Computed values

FeNi<sub>5</sub>Al<sub>2</sub>(001) (space group Cmmm) by r²SCAN -> surface energy 2.41 J/m2
PrSmSi (space group I4/mmm) by r²SCAN+rVV10 -> density 6.42 g/cm³, states at Fermi level 0.652 per eV per atom